Simulation summary

Formula, System, Functional, Remark, Result
amorphous InGaZnO4, "O atom (neighbours Ga at 1.91 Å (which has 4 O), Ga at 2.01 Å (4 O), Zn at 2.07 Å (5 O), In at 2.16 Å (5 O); 2.56 Å from the defect) at an O vacancy holding one H (charge +1; as H on metal; the missing O was bonded to 3 In and 1 Ga; nearest metals Ga at 1.9 Å, In at 2.2 Å, In at 2.4 Å, In at 2.6 Å and Ga at 3.6 Å)", HSE06 on r2SCAN geometries, such values missed their lab check; a learned potential made the glass, ¹⁷O quadrupolar coupling constant C_Q -1.98 MHz; quadrupolar asymmetry parameter ηQ 0.76
a-SiO2 with 4.1 surface OH sites per nm², "etch step (*O)Si(OH)3 + H2O(g) → *OH + Si(OH)4(g) (H2O breaking the last Si-O back bond, with a neighbouring group of the surface as the proton's relay; once the site has reacted with 2 H2O), initial d(Si-O) = 1.62, 1.63, 1.63, 1.63 Å at the reacting Si, 1.63 Å bond broken, cell area 1.45 nm²", rev-vdW-DF2//r2SCAN+rVV10, "r2SCAN+rVV10 missed its lab check on barriers; one patch of a glass that a learned potential made; one site of one small amorphous model; the surface is metastable, as it has a lower form", energy barrier from the adsorbed reactants to the transition state 1.56 eV; TS energy relative to isolated reactants 0.86 eV; ΔE‡_rev (adsorbed products → TS) 1.03 eV
Cl-terminated Si(001)-2×1 (except at the reaction site), "reaction SiH3CH3(g) → SiH3* + CH3* (dissociative adsorption) at the two atoms of one dimer (bare Si and bare Si), lateral cell size 2.36 nm²", HSE06-D3(BJ)//r2SCAN+rVV10, r2SCAN+rVV10 missed its lab check on barriers; a higher saddle may lie on the way, Ea (from the adsorbed state) 1.22 eV; TS energy relative to isolated reactants 0.37 eV; activation energy of the backward reaction 3.03 eV
amorphous HfO2 film surface with an areal OH density of 6.7/nm², "reaction Hf(NMe2)4 → HfC8H24N4(H)* (in which the surface's O-H bond parts, with what it took from the surface in brackets; Hf(NMe2)4 = tetrakis(dimethylamido)hafnium) at a full inhibitor layer of pivalic acid (bound by tBuCOOH + OH* → C5H9O2* + H2O; 3.3 per nm²), slab cell with a surface area of 1.19 nm²", optB88-vdW//r2SCAN+rVV10, "not checked against measurements; a product has no bond to the surface, and might desorb; one patch of a glass that a learned potential made", reaction energy from the separated reactants to the adsorbed products 0.22 eV
ring opening of adsorbed cyclo[CCHCHCHCH] to CHCHCHCHC* on Mo(321), -, harmonic transition-state theory on RPBE//rev-vdW-DF2, "the barrier may be far too high, as the path may not begin at the reactant's lowest pose", "log10(k1/s⁻¹), forward step, T = 200 °C -2.3; log10(k1/s⁻¹), forward step, T = 300 °C 0.4; log10(k1/s⁻¹), forward step, T = 400 °C 2.3; log10 kr (s⁻¹) for the reverse reaction at 300 °C -0.2"
sapphire (alumina), "substitutional vanadium on the Al site, charge state -1, 3 unpaired electrons", DFT-HSE06, -, minimum principal value of the onsite force-constant tensor Φii of the vanadium atom 22.6 eV/Å²; intermediate principal value of the onsite force-constant tensor Φii of the vanadium atom 25.9 eV/Å²; on-site IFC of V (stiffest axis) 25.9 eV/Å²
zincblende boron nitride, "substitutional Mn on the B site, lowest-energy configuration for each charge state", DD-r2SCAN, the spin is unsure; not checked against measurements, "relaxation volume ΔV_rel of the +1 charge state, Fermi energy at the valence band edge 8.3 Å^3; relaxation volume in charge state +1 with the Fermi level at the conduction band minimum 8.9 Å^3; lowest (most negative or least positive) strain derivative of the formation energy among defect orientations, (001) biaxial tension, charge state +1, Fermi level at the valence band maximum -350 meV/%; maximum dE_f/dε over defect orientations for biaxial tensile strain in the (001) plane, q = +1, EF at the VBM -301 meV/%; dE_f/dε for uniaxial stress ∥ [110] (ε > 0 in tension, q = +1, EF = E_VBM, min. over orientations) -177 meV/%; maximum strain derivative of the defect formation energy over orientations, uniaxial tension along [110], charge state +1, Fermi level at the VBM -152 meV/%"
bare Ru(0001), "reaction RuCpEt(CO)2 → Ru(C5H5)Et(CO)* + CO* (RuCpEt(CO)2 = dicarbonyl(cyclopentadienyl)(ethyl)ruthenium) at a full inhibitor layer of butanethiol (bound by BuSH → C4H9S* + ½ H2; 5.7 per nm²), 1.57 nm² cell", optB88-vdW//r2SCAN+rVV10, "not checked against measurements; a structure isn't fully relaxed; a surface atom is drawn up, over an unknown barrier; from a constrained structure, not a true saddle; the inhibitors move aside, over an unknown barrier", "ETS relative to the separated reactants 4.74 eV; Ea from the adsorbed state 5.24 eV; shift of the transition-state energy by the inhibitor, inhibited less uninhibited surface, each at its best site 7.30 eV"
BH3 adsorbate on the clean (111) surface of copper, "not dissociated, surface concentration 1.14E14 cm-2", r2SCAN+rVV10, -, shortest B-Cu bond length between adsorbate and surface 2.11 Å; shortest H-Cu bond length between adsorbate and surface 1.86 Å; largest Δr(B–H) upon adsorption 0.053 Å